* non-crystalline SiO2 carrying 4.1 Si-CH3 terminations per nm² of surface, surface Si atom (bonded to 3 O, and to C of the adsorbate; 1.2 Å below the adsorbate-free surface's top heavy atom) beside reacted InMe3 (split into C2H6In (on O) and CH3 (on Si)), areal coverage of 0.69 per square nanometer: PBEsol ΔSCF on r2SCAN+rVV10 geometries (remark: its lab check passed, but had no case like this; one small patch, and a learned potential made the glass; other products may be lower) Si 2p3/2 core-electron binding energy (CEBE) from the adsorbate-free substrate's vacuum level on a scale anchored to one measured line 107.20 eV, Si 2p3/2 CLS relative to the substrate component -0.63 eV
* monoclinic (P21/c) Hf0.5Zr0.5O2 where Y and Ce occupy 12.5% and 6.25% of the cation sites and compensating vacancies occupy 3.12% of the O sites, fully relaxed, single Hf13Zr13Y4Ce2O62 SQS: r2SCAN+rVV10 (remark: not checked against measurements; the polar phase is strongly distorted; a more distorted form of the stress-free polar phase is lower; the monoclinic phase is strongly distorted) ΔE relative to the polar Pca2_1 phase 0.2 meV per formula unit